| formula | symmetry | system | functional | result |
|---|---|---|---|---|
| CuPt-ordered In₀.₅Ga₀.₅P | - | uniaxial strain ε = +1.5% along [0001] | GFN1-xTB (tight binding) | strain-induced change in total energy 1.894 meV atom⁻¹; uniaxial stress (+ tensile, − compressive) 1.680 GPa |
| Ti5NbC3N3 | P3m1 | -3% uniaxial strain along [1-100] | MACE-MPA-0 (machine-learned potential) | strain-induced change in total energy 13.45 meV atom⁻¹; uniaxial stress (+ tensile, − compressive) -14.43 GPa |
| C5 Mo2 Ta1 W2 | P3m1, no. 156 | shear strain of +4.5% between the [0001] and [11̄00] directions | PET-OMAD-S (machine-learned potential) | strain-induced change in total energy 13.82 meV atom⁻¹; shear component of the stress tensor 9.508 GPa |
| 3C-silicon carbide | - | (110) in-plane biaxial strain of +3% | PET-OMat-S (machine-learned potential) | strain-induced change in total energy 29.84 meV atom⁻¹; average in-plane normal stress (+ tensile, − compressive) 14.38 GPa |